We ran r²SCAN+rVV10 with HSE06 band edges on P2/c InNbO4(010) on Cmcm MgTi2O5(110) and found that its valence-band offset (InNbO4 minus MgTi2O5) is -0.502 eV and its conduction-band offset (InNbO4 minus MgTi2O5) is -0.0835 eV.

When P63mc BeO(11-20) on Fm-3m BaS(100) is calculated with r²SCAN+rVV10, the work of separation is 0.586 J/m², the smallest cross-interface atomic separation is 2.34 Å and the interfacial dipole shift is 1.06 eV.

When hexagonal HfB2(0001) deposited on hexagonal BaNiO3(10-10) is calculated with r²SCAN+rVV10 (remark: this method failed a lab check: work of separation), the work of separation is 4.03 J/m².

When Im-3m V(110) on Fm-3m Rb2SnCl6(111), fit 3 is calculated with r²SCAN+rVV10 with HSE06 band edges (remark: this method failed a lab check: a barrier's change between two metals on one substrate), the Schottky barrier to the conduction band is -0.368 eV and the Schottky barrier to the valence band is 4.14 eV.

When triclinic In4Sn3O12(001) covered by bcc Ta(111) is calculated with r²SCAN+rVV10 with HSE06 band edges (remark: this method failed a lab check: a barrier's change between two metals on one substrate), the Schottky barrier to the conduction band is -0.387 eV and the Schottky barrier to the valence band is 3.17 eV.

When Pm-3n W(110) on P-4m2 AlInAs2(100) [zincblende (110)] is calculated with r²SCAN+rVV10 (remark: this method failed a lab check: work of separation), the work of separation is 3.20 J/m².

We ran r²SCAN+rVV10 on rutile RuO2(100) deposited on rhombohedral RbLaSe2(10-14) (remark: this method failed a lab check: work of separation) and found that its work of separation is 1.03 J/m².

We ran r²SCAN on a PtSi gate on amorphous Al2O3 (remark: a learned potential made the glass; this method failed a lab check: effective work function on HfO₂) and found that its effective workfunction Φ_eff is 4.49 eV.

We ran r²SCAN on an Ir contact to CdSe(10-10) and found that its interface energy is 1.63 J/m².

When a vertical MoSi2N4/WSTe heterostructure of monolayers is calculated with r²SCAN+rVV10, the interlayer adhesion energy is 19.6 meV/Å², the interlayer distance is 3.57 Å and the dipole-induced potential step at the interface is -0.129 eV.

We ran r²SCAN+rVV10 on a film of Rh(111) on polar orthorhombic hafnia-structured HfO2(110) and found that its interfacial distance is 2.09 Å.

We ran HSE06 with spin–orbit coupling on the In0.0625Al0.6875Ga0.25N/AlGaN (Al fraction 0.875) heterojunction grown on AlN(0001) (remark: this method failed a lab check: barrier for holes) and found that its valence-band offset (In0.0625Al0.6875Ga0.25N minus Al0.875Ga0.125N) is 0.420 eV.